RuAl (110) surface, bare before adsorption, with 12.0 × 10¹⁴ F atoms/cm² adsorbed, 1.00 nm² cell by r2SCAN+rVV10 (remark: a rebuilt layer, which a real surface needn't reach; from a provisional projection; r2SCAN+rVV10's magnetism here may be an artefact) => avg. ICOHP (Al–Ru back bonds, intact), before modification, surface Al binding 1 added F -1.80 eV, mean ICOHP per intact Al–Ru back bond in the modified surface, surface Al carrying 1 added F -1.85 eV
Br/Ru(0001) with 1.3 Br atoms nm⁻² adsorbed on the originally clean surface, 0.76 nm² cell by r2SCAN+rVV10 (remark: from a provisional projection) => avg. ICOHP (Ru–Ru back bonds, intact), before modification, surface Ru binding 1 added Br -1.57 eV, final-state average ICOHP of the unbroken back bonds to Ru of surface Ru atoms having 1 added Br neighbours -1.49 eV